We ran r2SCAN+D4 on P3N5H4Br6 (P1) and found that its energy of formation is -0.37 eV per atom. We ran r2SCAN+U+rVV10 on K$_{2}$Co$_{2}$HCl$_{5}$ (Pmm2) and found that its energy of formation is -1.29 eV per atom. We ran r2SCAN+rVV10 on CaMg$_{4}$CdP$_{4}$ (P$\bar{3}$m1) and found that its energy of formation is -0.83 eV per atom. When LiCa$_{2}$Ge (Fm$\bar{3}$m) is calculated with r2SCAN, the energy of formation is -0.45 eV per atom. We ran r2SCAN+U+rVV10 on Mn$_{2}$ZrSi$_{4}$O$_{12}$ (P4/nbm) and found that its energy of formation is -3.01 eV per atom. When CoVO3 (Cc) is calculated with r2SCAN+U, the energy of formation is -1.96 eV per atom. We ran r2SCAN+rVV10 on SrLaTaO5 (Cmc21) and found that its energy of formation is -3.46 eV per atom. When RbRhS$_{2}$ (R$\bar{3}$m) is calculated with PBE, the energy of formation is -0.73 eV per atom.